DFT results

When Ir on the Pt site (Ir(Pt)) in ZrPt2Ag (I4/mmm, #139) (site fraction 1/16) is calculated with DFT (r2SCAN), the unit cell dimension a is 4.121 Å, the lattice parameter c is 7.903 Å, the doped-site bond distance d_avg, averaged over the 12 nearest neighbours is 2.862 Å and the relative change in mean atomic volume is -0.100 %.

We ran PET-MAD-S 1.6 (machine-learned potential) on BaSc4Al5 (P4/mmm, #123) and found that its Hill shear modulus is 36.30 GPa, its Young's modulus (Voigt–Reuss–Hill average) is 90.57 GPa, its C11 is 72.72 GPa, its C12 is 50.29 GPa, its C13 is 50.95 GPa and its C33 is 92.22 GPa.

We ran DFT (r2SCAN) on MgAgF4 (P21/c) and found that its mean density of states in a window of roughly ±0.4 eV centred on E_F is 0.301 states/eV per atom.

When a (110) surface slab of Co3Pt2Al (film thickness ca. 8 Å, Miller indices {110} in the underlying tetragonal lattice, Cu substitution at the outermost Al positions) is calculated with DFT (r2SCAN), the mean density of states in a window of roughly ±0.2 eV centred on E_F is 0.752 states/eV per atom, the spin polarization around the Fermi energy is -41.01 % and the largest on-site spin moment is 2.217 μ_B.

When Au on the Mg site (Au(Mg)) in SrMg2In9 (P4/mmm, #123) (site fraction 1/8) is calculated with DFT (r2SCAN), the substitution energy is 0.03 eV.

When BaPtIn3 (100) (P4/nmm, #129) (9.6 Å thin film) is calculated with r2SCAN+SOC (remark: doubtful: it includes the strain energy of another functional's geometry), the surface energy per unit area is 0.74 J/m^2.

We ran HSE06+D3(BJ) on a neutral vanadium antisite on the Hf site in HfVS4 (P-3m1, #164) (36-atom supercell, referenced to the pure elements) (remark: doubtful: it includes the strain energy of another functional's geometry) and found that its formation energy is 2.66 eV.

We ran hybrid DFT (HSE06) on Zn2Cr3AlSe8 (R-3m, #166) and found that its calculated largest eigenvalue gap in the neighborhood of the Fermi level is 1.390 eV, its calculated energy gap between occupied and unoccupied states is 1.390 eV and its largest on-site spin moment is 3.122 μ_B.